Calculated properties

1. orthorhombic titanium monosilicide (#65), (1 0 0) face, 7.2 Å thick film: DFT (LDA) (remark: doubtful) density of states within about 0.2 eV of the Fermi level 0.692 states/eV per atom
2. rhombohedral TiZrNTe2 (#160), 2D sheet, 1 monolayer: optB88-vdW (remark: doubtful) work function 3.92 eV
3. rhombohedral LiAgReI6 (#146), 2D sheet, 1 monolayer: DFT (LDA) ionization energy 5.80 eV
4. Nb2CSn MAX phase (P63/mmc), neutral Nb vacancy, 32-atom cell, from the pure elements: SCAN (remark: doubtful: it includes the strain energy of another functional's geometry) formation energy 2.61 eV
5. monoclinic magnesium metagermanate (#12): DFT-PBEsol mean distance from Ge to its 4 nearest neighbours 1.780 Å
6. ZB gallium(III) arsenide, (1 1 0) face, 10.0 Å thick film: AM05 ionization energy 4.80 eV; vs experimental value: ionisation energy = 5.56 eV ((110) face)
7. Ti2GaC MAX phase, Pb_Ga defect, site fraction 1/8: DFT-PBEsol density of states within about 0.4 eV of the Fermi level 0.358 states/eV per atom
8. In2Ga2AlSb3As2 (Cm): DFT-PBE density 5.074 g/cm³, mean distance to the nearest neighbour 2.595 Å, lattice constant a 14.54 Å, lattice constant b 4.391 Å, lattice constant c 10.76 Å, β of the conventional cell 119.7 °